Computed values

Q: What does r2SCAN+U and HSE06 give for the barium manganese tin fluoride BaMnSnF₆ (P3)?
A: The elastic stiffness C15 is 4.1 GPa.

Q: What does r2SCAN give for carborundum (P6₃mc)?
A: The elastic stiffness C11 is 525 GPa, the elastic stiffness C12 is 110 GPa, the elastic stiffness C13 is 51.8 GPa, the elastic stiffness C33 is 576 GPa and the elastic stiffness C44 is 174 GPa.

Q: What does r2SCAN give for the titanium manganese cobalt germanide TiMnCoGe (F4̄3m)?
A: The elastic stiffness C11 is 395 GPa, the elastic stiffness C12 is 135 GPa and the elastic stiffness C44 is 136 GPa.

Q: What does r2SCAN give for K2SrP4O12 (I-4)?
A: The elastic stiffness C11 is 66.3 GPa, the elastic stiffness C12 is 5.0 GPa, the elastic stiffness C13 is 12.2 GPa, the elastic stiffness C33 is 64.6 GPa, the elastic stiffness C44 is 21.4 GPa and the elastic stiffness C66 is 20.4 GPa.

Task: estimate the r2SCAN result for Na4SnO3 (Cc).
Answer: elastic stiffness C11 77.8 GPa, elastic stiffness C12 25.2 GPa, elastic stiffness C13 24.7 GPa, elastic stiffness C22 51.5 GPa, elastic stiffness C23 26.0 GPa and elastic stiffness C33 83.2 GPa

Task: estimate the r2SCAN result for lisitsynite (KSi₂BO₆).
Answer: elastic stiffness C11 128 GPa, elastic stiffness C12 10.7 GPa, elastic stiffness C13 25.6 GPa, elastic stiffness C22 146 GPa, elastic stiffness C23 26.4 GPa and elastic stiffness C33 157 GPa

Task: estimate the r2SCAN+U and HSE06 result for iseite (Mn₂Mo₃O₈).
Answer: elastic stiffness C11 321 GPa, elastic stiffness C12 134 GPa, elastic stiffness C13 113 GPa, elastic stiffness C33 228 GPa and elastic stiffness C44 39.4 GPa

Q: What does r2SCAN give for the barium neodymium gallium oxide BaNdGaO₄ (P2₁2₁2₁)?
A: The elastic stiffness C11 is 218 GPa, the elastic stiffness C12 is 47.3 GPa, the elastic stiffness C13 is 77.6 GPa, the elastic stiffness C22 is 158 GPa, the elastic stiffness C23 is 85.9 GPa and the elastic stiffness C33 is 220 GPa.